Computed values

- gas-phase dissociation Se(NH2)(NEtMe) → Se(NEtMe) + NH2: B2GP-PLYP-D3(BJ)//ωB97X-D3(BJ) (remark: not checked against measurements) bond dissociation energy at 0 K 2.11 eV
- the gas-phase dissociation S2Cl2 → SSCl + Cl, parent molecule: disulfur dichloride: r2SCAN-D4//ωB97X-D3(BJ) (remark: not checked against measurements) bond dissociation energy at 0 K 2.13 eV
- the gas-phase dissociation SiF(NMe2) → SiF + NMe2: r2SCAN-D4//ωB97X-D3(BJ) (remark: not checked against measurements) bond dissociation energy at 0 K 3.97 eV
- the gas-phase dissociation SeOCl2 → SeCl2 + O: r2SCAN-D4//ωB97X-D3(BJ) (remark: not checked against measurements) bond dissociation energy at 0 K 3.97 eV
- the gas-phase dissociation AsCl2 → AsCl + Cl: ωB97M-V//ωB97X-D3(BJ) (remark: not checked against measurements) bond dissociation energy at 0 K 3.18 eV
- the gas-phase dissociation TaO2(OH) → TaO2 + OH: r2SCAN-D4//ωB97X-D3(BJ) (remark: not checked against measurements) bond dissociation energy at 0 K 4.86 eV
- removal of one hydrogen atom from an isolated HfH2 molecule to leave HfH: B2GP-PLYP-D3(BJ)//ωB97X-D3(BJ) (remark: not checked against measurements) bond dissociation energy at 0 K 2.81 eV
- gas-phase dissociation SH(NEt2) → S(NEt2) + H: B2GP-PLYP-D3(BJ)//ωB97X-D3(BJ) (remark: not checked against measurements) bond dissociation energy at 0 K 2.77 eV
- the gas-phase dissociation RhCp(thf) → RhCp + THF, thf: tetrahydrofuran: r2SCAN-D4//ωB97X-D3(BJ) (remark: not checked against measurements) bond dissociation energy at 0 K 0.90 eV
- gas-phase dissociation YMe2(OH) → YMe(OH) + CH3: CCSD(T)//ωB97X-D3(BJ) (remark: not checked against measurements) bond dissociation energy at 0 K 2.77 eV
- gas-phase dissociation Sc(OMe)2 → Sc(OMe) + OCH3: B2GP-PLYP-D3(BJ)//ωB97X-D3(BJ) (remark: not checked against measurements; spin-contaminated) bond dissociation energy at 0 K 4.71 eV
- unimolecular gas-phase decomposition of Mo(C6H6)(CO)2 to Mo(CO)2 + C6H6: ωB97M-V//ωB97X-D3(BJ) (remark: not checked against measurements; a ground state's spin is unsure) bond dissociation energy at 0 K 2.96 eV
- gas-phase dissociation Sn(OMe)4 → Sn(OMe)3 + OCH3: r2SCAN-D4//ωB97X-D3(BJ) (remark: not checked against measurements) bond dissociation energy at 0 K 2.72 eV
- the gas-phase dissociation TeO2(OH) → TeO2 + OH: B2GP-PLYP-D3(BJ)//ωB97X-D3(BJ) (remark: not checked against measurements) bond dissociation energy at 0 K 1.28 eV
- gas-phase dissociation Co(NH2)(chd) → Co(chd) + NH2, chd: 1,3-cyclohexadiene: ωB97M-V//ωB97X-D3(BJ) (remark: not checked against measurements; a ground state's spin is unsure) bond dissociation energy at 0 K 3.61 eV
- removal of one hydrogen atom from an isolated RhH3 molecule to leave RhH2: ωB97M-V//ωB97X-D3(BJ) (remark: not checked against measurements) bond dissociation energy at 0 K 2.80 eV
- reaction SbO(g) → Sb(g) + O(g): PBE0-D3(BJ)//ωB97X-D3(BJ) (remark: not checked against measurements) bond dissociation energy at 0 K 4.01 eV
- gas-phase dissociation GeMe2(SiH3) → GeMe(SiH3) + CH3: B2GP-PLYP-D3(BJ)//ωB97X-D3(BJ) (remark: not checked against measurements) bond dissociation energy at 0 K 2.25 eV
- removal of one fluorine atom from an isolated CF4 molecule to leave CF3: ωB97M-V//ωB97X-D3(BJ) (remark: not checked against measurements) bond dissociation energy at 0 K 5.60 eV
- removal of one bromine atom from an isolated TiBr4 molecule to leave TiBr3: r2SCAN-D4//ωB97X-D3(BJ) (remark: not checked against measurements) bond dissociation energy at 0 K 3.52 eV
- removal of one fluorine atom from an isolated RuFCl molecule to leave RuCl: r2SCAN-D4//ωB97X-D3(BJ) (remark: not checked against measurements) bond dissociation energy at 0 K 5.12 eV
- gas-phase dissociation SnMe2Br2 → SnMeBr2 + CH3: CCSD(T)//ωB97X-D3(BJ) (remark: not checked against measurements) bond dissociation energy at 0 K 2.89 eV
- the gas-phase dissociation HfCl2(NMe2) → HfCl2 + NMe2: B2GP-PLYP-D3(BJ)//ωB97X-D3(BJ) (remark: not checked against measurements; spin-contaminated) bond dissociation energy at 0 K 4.21 eV
- the gas-phase dissociation NbO2Cl → NbOCl + O: PBE0-D3(BJ)//ωB97X-D3(BJ) (remark: not checked against measurements) bond dissociation energy at 0 K 6.52 eV
- gas-phase dissociation PdCl2(PMe3) → PdCl(PMe3) + Cl: PBE0-D3(BJ)//ωB97X-D3(BJ) (remark: not checked against measurements) bond dissociation energy at 0 K 3.29 eV
- gas-phase dissociation AlH(tBu) → Al(tBu) + H: PBE0-D3(BJ)//ωB97X-D3(BJ) (remark: not checked against measurements) bond dissociation energy at 0 K 2.03 eV
- gas-phase dissociation Zn(MeCp) → Zn + MeCp: B2GP-PLYP-D3(BJ)//ωB97X-D3(BJ) (remark: not checked against measurements) bond dissociation energy at 0 K 0.62 eV
- gas-phase dissociation AlMe(OMe) → AlMe + OCH3: CCSD(T)//ωB97X-D3(BJ) (remark: not checked against measurements) bond dissociation energy at 0 K 3.38 eV
- gas-phase dissociation AlH2Ph → AlH2 + Ph: ωB97M-V//ωB97X-D3(BJ) (remark: not checked against measurements) bond dissociation energy at 0 K 4.06 eV
- gas-phase dissociation ZrCl2(NMe2) → ZrCl(NMe2) + Cl: B2GP-PLYP-D3(BJ)//ωB97X-D3(BJ) (remark: not checked against measurements; a ground state's spin is unsure) bond dissociation energy at 0 K 5.49 eV
- unimolecular gas-phase decomposition of Si2H3 to SiH2 + SiH, parent molecule: disilenyl radical: ωB97M-V//ωB97X-D3(BJ) (remark: not checked against measurements) bond dissociation energy at 0 K 2.34 eV
- gas-phase dissociation Si2 → Si + Si, parent molecule: disilicon: B2GP-PLYP-D3(BJ)//ωB97X-D3(BJ) (remark: not checked against measurements) bond dissociation energy at 0 K 3.20 eV